Calculated properties

DFT-PBEsol gives a neutral Tl interstitial in TlFeS2 in C2/m (32-atom cell) (remark: doubtful: the cells may be in different spin or electronic states, so their differences needn't come from the stated change) a mean density of states in a window of roughly ±0.4 eV centred on EF of 0.572 states/eV per atom.
DFT (LDA) predicts that the point defect Al_Sn[0] in Ti2AlSn in P4/mmm (32-atom supercell) has a mean density of states in a window of roughly ±0.4 eV centred on EF of 0.817 states/eV per atom.
DFT-PBEsol gives the point defect Ga_Sn in Pd2AuSn in P4/mmm (1-in-8 replacement) a mean density of states in a window of roughly ±0.4 eV centred on EF of 0.469 states/eV per atom.
DFT-r2SCAN predicts that η-carbide-type Ti4Cu2O has a mean density of states in a window of roughly ±0.4 eV centred on EF of 0.625 states/eV per atom, a spin polarisation of the electronic states near the Fermi level of -21.10 % and a maximum site-projected spin moment of 0.419 Bohr magnetons.
DFT-HSE06 predicts that the point defect Pt_Ag (site 4 of 7) in Pd3Ag13 in Amm2 (1-in-26 replacement) has a mean density of states in a window of roughly ±0.4 eV centred on EF of 0.211 states/eV per atom.
DFT (LDA) predicts that a neutral Ne interstitial in Mg3Pt3In2 in P63/mcm (32-atom cell) has a mean density of states in a window of roughly ±0.4 eV centred on EF of 0.341 states/eV per atom.
DFT-PBEsol gives the point defect Va_Pt[0] in ScTi2PtN in I4/mcm (30-atom supercell) a mean density of states in a window of roughly ±0.4 eV centred on EF of 0.656 states/eV per atom.
DFT-HSE06 gives SrCa2Zn2 in P4/mbm a mean density of states in a window of roughly ±0.4 eV centred on EF of 0.614 states/eV per atom.
r²SCAN+rVV10 gives Fe substituting for Al (3-fold site) in NiAl3 in Pnma (1 in 24) a mean density of states in a window of roughly ±0.4 eV centred on EF of 0.316 states/eV per atom, a spin polarisation of the electronic states near the Fermi level of -6.88 %, a total spin magnetic moment of the cell of 2.653 Bohr magnetons and a maximum site-projected spin moment of 2.704 Bohr magnetons.
DFT-HSE06 gives URe2 in P63/mmc a mean density of states in a window of roughly ±0.4 eV centred on EF of 1.151 states/eV per atom.
DFT-PBEsol predicts that the point defect Gd_La in LaCoC in P42/mmc (1-in-8 replacement) has a mean density of states in a window of roughly ±0.4 eV centred on EF of 0.709 states/eV per atom, a spin polarisation of the electronic states near the Fermi level of 0.06 %, a total spin magnetic moment of the cell of 7.064 Bohr magnetons and a maximum site-projected spin moment of 6.913 Bohr magnetons.
SOGGA predicts that Sc substituting for Hf in Hf2Ge in I4/mcm (1 in 16) has a mean density of states in a window of roughly ±0.4 eV centred on EF of 0.523 states/eV per atom.
DFT-r2SCAN predicts that the point defect Co_Nb in A15 Nb3Sn (1-in-24 replacement) has a mean density of states in a window of roughly ±0.4 eV centred on EF of 0.966 states/eV per atom.
rVV10 predicts that the point defect P_Se (site 6 of 7) in Hf3Zr2Se7Te3 in P3m1 (1-in-21 replacement) has a mean density of states in a window of roughly ±0.4 eV centred on EF of 0.222 states/eV per atom.
DFT-PBEsol gives the point defect Va_Rh[0] in YRhBC in P4/nmm (32-atom supercell) a mean density of states in a window of roughly ±0.4 eV centred on EF of 0.375 states/eV per atom.
DFT-r2SCAN predicts that NpNi2Si2 in I4/mmm has a mean density of states in a window of roughly ±0.4 eV centred on EF of 0.998 states/eV per atom and a maximum site-projected spin moment of 3.370 Bohr magnetons.
DFT-HSE06 predicts that the point defect Va_Pt[0] in Ba2IrPtGe in P4/nmm (30-atom supercell) has a mean density of states in a window of roughly ±0.4 eV centred on EF of 0.350 states/eV per atom.
rMS-RPBEl gives Ni2Ge in P63/mmc a mean density of states in a window of roughly ±0.4 eV centred on EF of 0.563 states/eV per atom.
DFT-PBEsol gives Co substituting for Rh (site 4 of 5) in Rh10GeAs4 in C2/m (1 in 30) a mean density of states in a window of roughly ±0.4 eV centred on EF of 0.490 states/eV per atom.
MVS gives the point defect Va_N[0] (site 1 of 3) in Ti6N5 in C2/m (33-atom supercell) a mean density of states in a window of roughly ±0.4 eV centred on EF of 0.418 states/eV per atom.
DFT-HSE06 predicts that paramontroseite VO2 in Pnma has a mean density of states in a window of roughly ±0.4 eV centred on EF of 0.003 states/eV per atom and a maximum site-projected spin moment of 0.884 Bohr magnetons.
rVV10 predicts that a neutral Sn vacancy (next to 6 S) in HfSnS2Te2 in P3m1 (36-atom cell) has a mean density of states in a window of roughly ±0.4 eV centred on EF of 0.643 states/eV per atom.
WC predicts that Co3CuAl4 in P4/mmm has a mean density of states in a window of roughly ±0.4 eV centred on EF of 0.417 states/eV per atom.
DFT-r2SCAN gives the point defect Al_Si (site 4 of 5) in Si5CGe4 in Cm (1-in-20 replacement) a mean density of states in a window of roughly ±0.4 eV centred on EF of 0.108 states/eV per atom.
DFT-HSE06 gives the point defect Ir_Ni in beta1-Ni3Si (1-in-24 replacement) a mean density of states in a window of roughly ±0.4 eV centred on EF of 0.435 states/eV per atom.
DFT-PBEsol predicts that the point defect Au_Ag[0] in Au2AgSn in P4/mmm (32-atom supercell) has a mean density of states in a window of roughly ±0.4 eV centred on EF of 0.287 states/eV per atom.
DFT-r2SCAN predicts that Ag5Al2 in P-1 has a mean density of states in a window of roughly ±0.4 eV centred on EF of 0.264 states/eV per atom.
rVV10 gives the point defect Bi_Ni in NiSi2 in Fm-3m (1-in-16 replacement) a mean density of states in a window of roughly ±0.4 eV centred on EF of 0.384 states/eV per atom.
DFT-HSE06 predicts that the point defect B_C (site 1 of 2) in Zr8Al2C3N3 in P-3m1 (1-in-9 replacement) has a mean density of states in a window of roughly ±0.4 eV centred on EF of 0.235 states/eV per atom.
SOGGA predicts that Co3PtAl4 in P4/mmm has a mean density of states in a window of roughly ±0.4 eV centred on EF of 0.489 states/eV per atom.
r²SCAN+SOC gives Mo substituting for Ti in Ti2ZnN in P63/mmc (1 in 16) a mean density of states in a window of roughly ±0.4 eV centred on EF of 0.496 states/eV per atom.
DFT-r2SCAN predicts that the point defect Li_Mg in MgPt3 in Cmmm (1-in-8 replacement) has a mean density of states in a window of roughly ±0.4 eV centred on EF of 0.645 states/eV per atom.